At the ωB97X-D3(BJ) level, the transition state of the gas-phase silylation Rh(C2H4)2(acac) + SiH4 → Rh(C2H4)2(SiH3) + Hacac (singlet path, step 2 of 2; Hacac: acetylacetone (enol), acac: acetylacetonate) shows a scissile Rh–O bond distance of 2.04 angstrom, a Mayer bond order of the reaction's scissile Rh–O bond of 0.41, a scissile H–Si bond distance of 2.06 angstrom, a Mayer bond order of the reaction's scissile H–Si bond of 0.13, a Rh–Si separation for the bond created by the reaction of 2.27 angstrom and a Mayer bond order (MBO) of the Rh–Si bond created during the reaction of 1.03.